formula & symmetry & system & theory & smallest principal plasma frequency ħω_p [eV] & reflectance (633 nm) [%] & negative of the ratio of the real to the imaginary part of the permittivity at 633 nm & CIE L* & a* & b* (yellowness/blueness) \\
\hline
zinc acetylide (ZnC2) & P-3m1 & wavelength: 633, thickness: 10 & r2SCAN & 0.33 & 37 & 0.00 & 60 & 17 & -9 \\
Hf3InC & Pm-3m & wavelength: 633, thickness: 10 & PBEsol & 3.43 & 46 & 0.00 & 75 & 1 & -10 \\